Calculated properties

Calculations on O vacancy with added S near the amorphous HfO2/amorphous InGaZn4O7 interface (at a depth of 0.2 Å in amorphous HfO2 from interface 1) with HSE06 (remark: one site in one model) yield a net spin moment (charge state +4) of 0.00 μB, a length of the S atom's shortest bond, to O (charge state +4) of 1.574 Å and an intrinsic atomic orbital (IAO) charge of the S atom (charge state +4) of 0.87 e.
Calculations on Ga substituting for Se in free-standing monolayer 2H-WSe2 with HSE06 (remark: such sites, shapes and spins missed their lab check) yield a net spin moment (charge +1) of 0.0 μB, a distance from the Ga atom to its nearest neighbour, W (charge +1) of 3.35 Å, a Bader charge of the Ga atom (charge +1) of 0.51 e, a distance from the Ga atom to its nearest neighbour, W (charge 0) of 3.17 Å, a Bader charge of the Ga atom (charge 0) of 0.38 e and a net spin moment (charge -1) of 0.0 μB.
With r2SCAN+rVV10, we obtain for one H2 molecule on free-standing monolayer 1H-MoS2 with one S vacancy in the upper face (dissociated and chemisorbed) (remark: one such state, which may not be the lowest) a net spin moment of 0.00 μB.
With HSE06, we obtain for Ti_ad on free-standing ML h-BN (remark: such sites, shapes and spins missed their lab check) a net spin moment (charge +2) of 2 μB, a distance from the Ti atom to its nearest neighbour, N (charge +2) of 2.24 Å, a Bader charge of the Ti atom (charge +2) of 1.53 e, a net spin moment (charge +1) of 3 μB, a distance from the Ti atom to its nearest neighbour, N (charge +1) of 2.38 Å and a Bader charge of the Ti atom (charge +1) of 0.98 e.
Calculations on O vacancy with added S near the amorphous Al2O3/amorphous InGaZn4O7 interface (at a depth of 0.1 Å in amorphous Al2O3 from interface 1) with HSE06 (remark: one site in one model; the defect moves or rebonds away from this site; its depth differs with its charge) yield a net spin moment (charge state +3) of 1 μB, a length of the S atom's shortest bond, to O (charge state +3) of 1.564 Å, an intrinsic atomic orbital (IAO) charge of the S atom (charge state +3) of 0.27 e and a largest Hirshfeld spin of one atom, on S (charge state +3) of 0.46 μB.
With HSE06, we obtain for a Si vacancy with added H near the interface of SiO2 on the polar faces of 4H-SiC (at a depth of 3.2 Å in 4H-SiC, measured from interface 1 between its Si face (0001) and SiO2) (remark: one site in one model; the defect moves or rebonds away from this site) a net spin moment (charge state +2) of 1 μB, a length of the H atom's shortest bond, to C (charge state +2) of 1.113 Å, an intrinsic atomic orbital (IAO) charge of the H atom (charge state +2) of 0.11 e and a largest Hirshfeld spin of one atom, on Si (charge state +2) of 0.14 μB.
Calculations on H on S's site in free-standing monolayer 1T-ZrS2 with HSE06 (remark: a carrier spreads over the cell; such sites, shapes and spins missed their lab check) yield a net spin moment (charge 0) of 1 μB, a distance from the H atom to its nearest neighbour, Zr (charge 0) of 2.29 Å and a Bader charge of the H atom (charge 0) of -0.65 e.
With HSE06, we obtain for oxygen vacancy (V_O) close to the interface between amorphous ZrO2 and amorphous Al2O3 (within a-ZrO2, 4.1 Å beyond interface 2, first shell of 3 Zr) (remark: one site in one model) a net spin moment (charge state 0) of 0.00 μB and a shortest distance across the vacancy, Zr-Zr (charge state 0) of 3.96 Å.
With HSE06, we obtain for an O-vacancy defect with 2 added H near the interface of amorphous SiO2 on amorphous InGaZnO4, model 2 (at a depth of 0.5 Å in amorphous InGaZnO4 from interface 2) (remark: one site in one model; the passivant doesn't stay bonded at the defect) a net spin moment (charge state +4) of 0.00 μB.
With HSE06, we obtain for interstitial O atom in the vicinity of the a-Al2O3/a-InGaZnO4 interface (0.8 Å into the amorphous InGaZnO4 from interface 1, bonded to 1 O at charge +2, bonded to 1 Al + 1 Ga + 1 Zn at charge -2) (remark: one site in one model; the defect moves or rebonds away from this site) a net spin moment (charge state -1) of 1 μB, a length of the O atom's shortest bond, to Ga (charge state -1) of 1.813 Å, an intrinsic atomic orbital (IAO) charge of the O atom (charge state -1) of -0.96 e and a largest Hirshfeld spin of one atom, on O (charge state -1) of 0.44 μB.
With HSE06, we obtain for interstitial H atom in the vicinity of the a-HfO2/a-InGaZnO4 interface (depth of 6.8 Å in amorphous InGaZnO4 from interface 1, 1 O neighbor(s) in charge state +1, 1 O neighbor(s) in charge state -1) (remark: one site in one model) a net spin moment (charge state +1) of 0.00 μB, a length of the H atom's shortest bond, to O (charge state +1) of 0.969 Å and an intrinsic atomic orbital (IAO) charge of the H atom (charge state +1) of 0.37 e.
Calculations on a Si vacancy near the interface of HfO2/SiO2 on Si0.75Ge0.25(001) strained to Si (1.7 Å into the Si0.75Ge0.25 from interface 1, the upper (001) face of Si0.75Ge0.25 against SiO2, at a site bonded to 1 Ge + 3 Si) with HSE06 (remark: one site in one model) yield a net spin moment (charge state -1) of 1 μB, a shortest distance across the vacancy, Si-Si (charge state -1) of 3.27 Å and a largest Hirshfeld spin of one atom, on Si (charge state -1) of 0.32 μB.
Calculations on an adatom of O on free-standing monolayer WS2 (2H) under 2% biaxial compression with HSE06 (remark: such sites, shapes and spins missed their lab check) yield a net spin moment (charge 0) of 0.0 μB, a distance from the O atom to its nearest neighbour, S (charge 0) of 1.47 Å, a height of the O atom above the sheet's outer atomic plane (charge 0) of 1.37 Å, a Bader charge of the O atom (charge 0) of -1.26 e, a net spin moment (charge -1) of 1 μB and a distance from the O atom to its nearest neighbour, S (charge -1) of 1.48 Å.
With HSE06, we obtain for an H interstitial near the interface of fully strained Al0.5Ga0.5N on GaN(0001) (within GaN at 5.3 Å from interface 1, formed by its Ga face (0001) and Al0.5Ga0.5N, bonding changes from 1 N at charge +1 to 3 Ga at charge -1) (remark: one site in one model) a net spin moment (charge state 0) of 1 μB, an intrinsic atomic orbital (IAO) charge of the H atom (charge state 0) of 0.05 e and a largest Hirshfeld spin of one atom, on H (charge state 0) of 0.36 μB.
With HSE06, we obtain for freestanding 1T-SnSe2 monolayer with one Ti adatom (remark: the same atoms are lower as another defect; the spin is unsure; a carrier spreads over the cell; such sites, shapes and spins missed their lab check) a net spin moment (charge 0) of 0.0 μB.
With HSE06, we obtain for an N dangling bond (backed by two Si) with Se in place of the N near the interface of nitrided SiO2 on Si(001) (at a depth of 2.0 Å in amorphous SiO2 from interface 2) (remark: one site in one model) a net spin moment (charge state 0) of 0.00 μB, a length of the Se atom's shortest bond, to Si (charge state 0) of 2.222 Å and an intrinsic atomic orbital (IAO) charge of the Se atom (charge state 0) of -0.36 e.
With HSE06, we obtain for Ge dangling-bond defect of the Ge_2O≡Ge type near the interface of Al2O3 on Ge(001) (0.8 Å into the germanium from its upper (001) interface with Al2O3 (interface 1)) (remark: one site in one model) a net spin moment (charge state +1) of 0.00 μB, a length of the Ge atom's shortest bond, to O (charge state +1) of 1.812 Å and an intrinsic atomic orbital (IAO) charge of the Ge atom (charge state +1) of 0.67 e.
Calculations on a regular As-As bond with added 2 H near the interface of Al2O3 on As-terminated In0.5Ga0.5As(001) (1.2 Å into the In0.5Ga0.5As from interface 1, the upper As-terminated (001) face of In0.5Ga0.5As against Al2O3) with HSE06 (remark: one site in one model) yield a net spin moment (charge state 0) of 0.00 μB.
With HSE06+D3(BJ), we obtain for a Se vacancy near the interface of amorphous HfO2 on monolayer WSe2 (1.6 Å from interface 1 on the monolayer WSe2 side, 3-fold W-coordinated site) (remark: one site in one model) a net spin moment (charge state -1) of 1 μB, a shortest distance across the vacancy, W-W (charge state -1) of 3.05 Å and a largest Hirshfeld spin of one atom, on W (charge state -1) of 0.53 μB.
Calculations on an O vacancy near the interface of monoclinic HfO2(001) on amorphous SiO2 (2.5 Å into the monoclinic HfO2 from interface 1, at a site bonded to 4 Hf) with HSE06 (remark: one site in one model) yield a net spin moment (charge state -2) of 0.00 μB and a shortest distance across the vacancy, Hf-Hf (charge state -2) of 3.11 Å.
Calculations on oxygen vacancy (V_O) close to the interface between amorphous HfO2 and amorphous In3GaZn2O8 (a-In3GaZn2O8 side, 1.7 Å from interface 1, local coordination 1 Ga + 2 In + 1 Zn) with HSE06 (remark: one site in one model) yield a net spin moment (charge state +1) of 1 μB, a shortest distance across the vacancy, Ga-Zn (charge state +1) of 3.11 Å and a largest Hirshfeld spin of one atom, on Ga (charge state +1) of 0.36 μB.
Calculations on an O vacancy with added NH near the interface of amorphous Al2O3 on bixbyite In2O3(001) (at a depth of 0.1 Å in amorphous Al2O3 from interface 1) with HSE06 (remark: one site in one model) yield a net spin moment (charge state 0) of 0.00 μB.
Calculations on free-standing 1T-PtSe2 monolayer with I at the Se site with HSE06 (remark: such sites, shapes and spins missed their lab check) yield a net spin moment (charge +1) of 0.0 μB, a distance from the I atom to its nearest neighbour, Pt (charge +1) of 2.74 Å, a Bader charge of the I atom (charge +1) of 0.07 e, a net spin moment (charge 0) of 1 μB, a distance from the I atom to its nearest neighbour, Pt (charge 0) of 2.72 Å and a Bader charge of the I atom (charge 0) of -0.04 e.
Calculations on an O vacancy with 2 Al in place of Hf and Zr beside it near the interface of orthorhombic Hf0.5Zr0.5O2(100) on amorphous SiO2 (orthorhombic Hf0.5Zr0.5O2 side, distance to interface 1 = 0.3 Å) with HSE06 (remark: one site in one model) yield a net spin moment (charge state +2) of 0.00 μB.
With HSE06, we obtain for a threefold-coordinated N with a dangling bond (bonded to three Ga) near the Al2SiO5/GaN(0001) interface (depth 1.2 Å in the GaN, N-polar (000-1) face against Al2SiO5, interface 2) (remark: one site in one model) a net spin moment (charge state 0) of 1 μB, a length of the N atom's shortest bond, to Ga (charge state 0) of 1.922 Å, an intrinsic atomic orbital (IAO) charge of the N atom (charge state 0) of -0.57 e and a largest Hirshfeld spin of one atom, on N (charge state 0) of 0.76 μB.
Calculations on an individual C atom on a suspended single-layer h-BN membrane with an isolated boron monovacancy (saddle-point configuration for penetration) with r2SCAN+rVV10 yield a net spin moment of 1 μB.
Calculations on Mo on Te's site in free-standing monolayer 2H-MoTe2 with HSE06 (remark: the spin is unsure; may be a broken-symmetry spin state; such sites, shapes and spins missed their lab check) yield a net spin moment (charge -2) of 2 μB.
Calculations on an extra Al atom in amorphous SiOₓ with x = 1.75 (q = +1, mean over supercells) with r2SCAN (remark: the glass is a bond-switching model) yield a net spin moment (at the start of migration) of 0 μB, a distance from Al to its nearest atom (at the start of migration) of 1.69 Å and a strain energy of the glass (at the start of migration) of 6.80 eV.
With HSE06, we obtain for Sb on Ge's site in free-standing monolayer GeSe (puckered) (remark: such sites, shapes and spins missed their lab check) a net spin moment (charge +1) of 0.0 μB, a distance from the Sb atom to its nearest neighbour, Se (charge +1) of 2.58 Å, a Bader charge of the Sb atom (charge +1) of 1.00 e, a net spin moment (charge 0) of 1 μB, a distance from the Sb atom to its nearest neighbour, Se (charge 0) of 2.62 Å and a Bader charge of the Sb atom (charge 0) of 0.70 e.
Calculations on a Ga dangling bond (backed by three N) with added Cl near the interface of Al2O3 on Al0.25Ga0.75N(0001) (0.8 Å deep in Al0.25Ga0.75N, interface 1, Ga-face (0001) Al0.25Ga0.75N/Al2O3) with HSE06 (remark: one site in one model; the passivant also bonds to other atoms) yield a net spin moment (charge state +2) of 0.00 μB, a length of the Cl atom's shortest bond, to N (charge state +2) of 1.814 Å and an intrinsic atomic orbital (IAO) charge of the Cl atom (charge state +2) of 0.34 e.
With HSE06, we obtain for an O vacancy with added 2 H near the interface of Si4O5N2 on Si(001) (at a depth of 0.3 Å in amorphous Si4O5N2 from interface 1) (remark: one site in one model) a net spin moment (charge state 0) of 0.00 μB.
Calculations on freestanding 1T-SnS2 monolayer with one Bi adatom with HSE06 (remark: such sites, shapes and spins missed their lab check) yield a net spin moment (charge +2) of 1 μB, a distance from the Bi atom to its nearest neighbour, S (charge +2) of 2.55 Å, a height of the Bi atom above the sheet's outer atomic plane (charge +2) of 1.92 Å, a Bader charge of the Bi atom (charge +2) of 1.06 e, a net spin moment (charge +1) of 0.0 μB and a distance from the Bi atom to its nearest neighbour, S (charge +1) of 2.69 Å.